{"formula": "IrSnSe", "sg": "P21/c", "xc": "DFT-PBEsol", "lowest optical-branch frequency at the BZ center (negative for an imaginary mode) [cm-1]": 81.02}
{"formula": "ordered Na0.5K0.5In0.5Ga0.5F3", "sg": "F-43m, #216", "xc": "PET-OMat-S+D3(BJ) (machine-learned potential)", "lowest optical-branch frequency at the BZ center (negative for an imaginary mode) [cm-1]": 12.80}
{"formula": "Al2In2N3As", "sg": "Pmm2, #25", "case": "in the Ga2Al2N3As lattice", "xc": "DFT-PBEsol", "lowest optical-branch frequency at the BZ center (negative for an imaginary mode) [cm-1]": 27.74}
{"formula": "Ga2CuLiSe2S2", "sg": "C2, #5", "xc": "DFT-HSE06", "lowest optical-branch frequency at the BZ center (negative for an imaginary mode) [cm-1]": 74.76}